Calculations on interstitial H in monoclinic ZrO2 (P21/c) (charge 0, spin 1/2, about C1 symmetry, nucleus: Zr with 7 O at 2.08 to 2.26 Å, 3.24 Å from the atom with the most spin) with DD-PBE0 on HSE06 geometries (remark: hardly checked against measurements for such a metal; this charge is never the stable one; much of the isotropic part may be the PAW potential's error; the isotropic part is numerically unsure by about 3 MHz; the orbital term is left out, and may be large; the isotropic part lacks core polarization) yield an isotropic component of the ⁹¹Zr hyperfine tensor of 30.1 MHz.
Calculations on substitutional gallium on the hafnium site in ordered Hf0.5Zr0.5O2 (Pc, monoclinic) (polar orthorhombic phase, Hf and Zr in alternate (001) planes, charge 0, spin 1/2, about C1 symmetry, nucleus: Zr with 7 O at 2.01 to 2.36 Å, 2.36 Å from the atom with the most spin) with r2SCAN on HSE06 geometries (remark: a lower, rearranged state exists; the isotropic part is numerically unsure by about 3 MHz; the isotropic part lacks core polarization; in a test radical the isotropic part was over 25% off the all-electron value) yield an isotropic component of the ⁹¹Zr hyperfine tensor of 5.39 MHz.